Simulation summary

gas-phase dissociative ionization e⁻ + Mn(EtCp)2 → Mn(EtCp)⁺ + EtCp + 2 e⁻
functional: B2GP-PLYP-D3(BJ)//ωB97X-D3(BJ)
remark: not checked against measurements; a ground state's spin is unsure
thermochemical threshold energy at 0 K: 9.46 eV

gas-phase DEA reaction Ta(O)H + e⁻ → TaH + O⁻
functional: PBE0-D3(BJ)//ωB97X-D3(BJ)
remark: not checked against measurements; includes a large, rough spin-orbit shift; a ground state's spin is unsure
thermochemical threshold energy at 0 K: 6.74 eV

the gas-phase dissociative electron attachment e⁻ + Os(OH)3 → Os(OH)2 + OH⁻
functional: PBE0-D3(BJ)//ωB97X-D3(BJ)
remark: not checked against measurements; includes a large, rough spin-orbit shift; a ground state's spin is unsure
thermochemical threshold energy at 0 K: 1.91 eV

gas-phase dissociative ionization e⁻ + Ir(hfac)(C2H4)2 → Ir(C2H4)2 + hfac⁺ (rearranged) + 2 e⁻, hfac: hexafluoroacetylacetonato
functional: r²SCAN-D4//ωB97X-D3(BJ)
remark: not checked against measurements
thermochemical threshold energy at 0 K: 14.21 eV

dissociative electron ionisation of an isolated CHFClBr molecule into CHClBr⁺, atomic fluorine and 2 outgoing electrons
functional: CCSD(T)//ωB97X-D3(BJ)
thermochemical threshold energy at 0 K: 12.76 eV

gas-phase ion-pair formation e⁻ + Ir(Me-amd)(C2H4) → Ir(C2H4)⁺ + Me-amd⁻ + e⁻, Me-amd: N,N'-dimethylacetamidinato
functional: ωB97M-V//ωB97X-D3(BJ)
remark: not checked against measurements
thermochemical threshold energy at 0 K: 9.35 eV

dissociative electron ionisation of an isolated IrOBr molecule into IrO⁺, atomic bromine and 2 outgoing electrons
functional: PBE0-D3(BJ)//ωB97X-D3(BJ)
remark: not checked against measurements
thermochemical threshold energy at 0 K: 12.70 eV

the gas-phase dissociative ionization e⁻ + AlH3(NEtMe2) → AlH2(NEtMe2) + H⁺ + 2 e⁻
functional: PBE0-D3(BJ)//ωB97X-D3(BJ)
remark: not checked against measurements
thermochemical threshold energy at 0 K: 17.17 eV

the gas-phase dissociative electron attachment e⁻ + B(vinyl) → B⁻ + C2H3
functional: r²SCAN-D4//ωB97X-D3(BJ)
remark: not checked against measurements
thermochemical threshold energy at 0 K: 3.45 eV

the gas-phase ion-pair formation e⁻ + AsOF → AsO⁺ + F⁻ + e⁻
functional: B2GP-PLYP-D3(BJ)//ωB97X-D3(BJ)
remark: not checked against measurements
thermochemical threshold energy at 0 K: 9.68 eV

dissociative attachment of a free electron to CFI$_2$ (gas phase, products CI$_2$⁻ and F)
functional: CCSD(T)//ωB97X-D3(BJ)
remark: not checked against measurements
thermochemical threshold energy at 0 K: 1.99 eV

gas-phase dissociative ionization e⁻ + Mo(C4H6) → Mo + 1,3-C4H6⁺ + 2 e⁻, ligand: butadiene
functional: ωB97M-V//ωB97X-D3(BJ)
remark: not checked against measurements; a ground state's spin is unsure
thermochemical threshold energy at 0 K: 9.92 eV

gas-phase dissociative electron attachment e⁻ + BH2(NEt2) → BH(NEt2)⁻ + H
functional: PBE0-D3(BJ)//ωB97X-D3(BJ)
remark: not checked against measurements
thermochemical threshold energy at 0 K: 4.54 eV

Br⁻ formation from gaseous TaBr$_2$ by electron-induced ion-pair dissociation, leaving TaBr⁺
functional: r²SCAN-D4//ωB97X-D3(BJ)
remark: not checked against measurements; a ground state's spin is unsure
thermochemical threshold energy at 0 K: 8.54 eV

dipolar dissociation (DD) channel e⁻ + Ti(NCO)$_4$ → [NCO]⁻ + [Ti(NCO)$_3$]⁺ + e⁻ (gas phase)
functional: B2GP-PLYP-D3(BJ)//ωB97X-D3(BJ)
remark: not checked against measurements
thermochemical threshold energy at 0 K: 8.87 eV

gas-phase dissociative electron attachment e⁻ + Sn(CH2SiMe3)Cl3 → Sn(CH2SiMe3)Cl2⁻ + Cl
functional: B2GP-PLYP-D3(BJ)//ωB97X-D3(BJ)
remark: not checked against measurements
thermochemical threshold energy at 0 K: 0.53 eV

RuH(PF$_3$)$_2$⁻ formation through loss of neutral PF$_3$ in DEA to gaseous RuH(PF$_3$)$_3$
functional: ωB97M-V//ωB97X-D3(BJ)
remark: not checked against measurements
thermochemical threshold energy at 0 K: -0.55 eV

gas-phase reaction e + CH$_2$FCHF$_2$ → CH$_2$FCF$_2$ + H⁺ + 2e, parent molecule: 1,1,2-trifluoroethane
functional: r²SCAN-D4//ωB97X-D3(BJ)
thermochemical threshold energy at 0 K: 17.64 eV

CF$_3$⁺ + La(CF$_3$) + 2e⁻ fragmentation channel of gas-phase La(CF$_3$)$_2$ under electron impact
functional: ωB97M-V//ωB97X-D3(BJ)
remark: not checked against measurements; spin-contaminated; the neutral has a lower form
thermochemical threshold energy at 0 K: 12.40 eV

the gas-phase dissociative electron attachment e⁻ + SiCl3(dmae) → SiCl2(dmae)⁻ (as loosely held pieces) + Cl, dmae: 2-dimethylaminoethoxo
functional: r²SCAN-D4//ωB97X-D3(BJ)
remark: not checked against measurements
thermochemical threshold energy at 0 K: 2.46 eV

gas-phase DEA reaction IrS$_2$ + e⁻ → IrS + S⁻
functional: PBE0-D3(BJ)//ωB97X-D3(BJ)
remark: not checked against measurements
thermochemical threshold energy at 0 K: 2.02 eV

dissociative electron ionisation of an isolated HC$_3$N molecule into CHCC⁺, atomic nitrogen and 2 outgoing electrons, parent molecule: cyanoacetylene
functional: r²SCAN-D4//ωB97X-D3(BJ)
thermochemical threshold energy at 0 K: 17.57 eV

the gas-phase ion-pair formation e⁻ + AlMe2(NMe2) → AlMe(NMe2)⁺ + CH3⁻ + e⁻
functional: r²SCAN-D4//ωB97X-D3(BJ)
remark: not checked against measurements
thermochemical threshold energy at 0 K: 9.80 eV

gas-phase dissociative ionization e⁻ + n-C3F7OCH3 → n-C3F7 + OCH3⁺ (rearranged) + 2 e⁻, parent molecule: heptafluoropropyl methyl ether
functional: B2GP-PLYP-D3(BJ)//ωB97X-D3(BJ)
remark: this method's mean absolute error is over its lab check's limit
thermochemical threshold energy at 0 K: 11.35 eV